Calculations on a surface Al atom (bonded to 3 N and F; 1.8 Å below the adsorbate-free surface's top heavy atom) beside intact adsorbed ZrCl4 on AlN(0001) slab with three F adatoms per four first-layer Al atoms (coverage 1.00 × 10¹⁴ cm⁻²) with r2SCAN+rVV10 (remark: the slab has an unscreened polarization field; a bond of the surface opens) yield a min. Al-N bond distance of 1.86 Å, a longest Al–N bond of 1.91 Å and a length of the Al–F bond of 1.92 Å.
With r2SCAN+rVV10, we obtain for an Al atom (bonded to 3 N, and to O of the surface) of intact adsorbed Al(NMe2)3 on hydroxylated α-Al2O3(0001), with 15.3 bridging OH per nm² (coverage 0.73 per nm²) a min. Al-N bond distance of 1.84 Å, a longest Al–N bond of 1.87 Å, an adsorbate–surface Al–O bond length of 1.89 Å and a height above the topmost non-hydrogen atom of the adsorbate-free surface of 2.1 Å.